Calculated properties

Formula & Symmetry & Case & Theory & Remark & Equilibrium activation energy of diffusion by vacancies, from its most stable site [eV] \\
\hline
Zr & P6_3/mmc & dissolved Ta & optB86b-vdW on r²SCAN geometries & the same calculation in r2SCAN missed its lab check on differences between solutes & 2.94 \\
Ti & P6_3/mmc & dissolved Co & r2SCAN meta-GGA & this method missed its lab check on differences between solutes; this route is in doubt & 2.98 \\